C6H12N2O4Sn (C2/c) | rVV10 | average distance from the O site to the atoms in its nearest-neighbour shell: 1.302 angstrom
Pb2HgO2Cl2 (C2/m) | r2SCAN | average distance from the O site to the atoms in its nearest-neighbour shell: 2.057 angstrom
arsenic dioxide (C2/m) | HSE06+D3 | average distance from the O site to the atoms in its nearest-neighbour shell: 1.624 angstrom
FeMnO3 (P2_1/m) | PBEsol | average distance from the O site to the atoms in its nearest-neighbour shell: 2.012 angstrom
Y5O7 (C2/m) | r2SCAN | average distance from the O site to the atoms in its nearest-neighbour shell: 2.345 angstrom
C2HgN2O2 (C2/m) | HSE06+D3 | average distance from the O site to the atoms in its nearest-neighbour shell: 1.184 angstrom